| compound | space group | case | theory | remark | net moment [μB/atom] |
|---|---|---|---|---|---|
| C15 PuNi2 | Fd-3m | - | v2-sregTM | - | 1.7 |
| MnPSiO | Pmc2_1 | - | vdW-DF2 | - | 0.9 |
| AlCrLu2O6 | P4/mmm | - | mTASK | not the ground state | 0.3 |
| Ca2MnBr6 | R-3 | - | BEEF-vdW | - | 0.6 |
| CrPdO4 | Cmmm | spins parallel | DFT (LDA) | - | 0.2 |
| CuNi5 | P-6m2 | +1.5% biaxial strain in the (0001) plane | DFT (LDA) | - | 0.5 |
| RuSr3O6 | C2/m | -1% uniaxial strain along [100] | DFT-HSE06 | - | 0.2 |
| Cu5MnP | P4/mmm | - | DFT-PBEsol | - | 0.6 |
| Li3Pt12Co | P4/mmm | - | DFT-PBEsol | - | 0.2 |
| Co3RbO6 | C2/m | - | DFT-PBEsol | - | 0.2 |
| GaCoRhHf | F-43m | - | rMS-RPBEl | - | 0.3 |
| Co8WTiTa2 | P-4m2 | - | PBEsol+SOC | doubtful: the result may owe much to the strain of another method's geometry | 0.3 |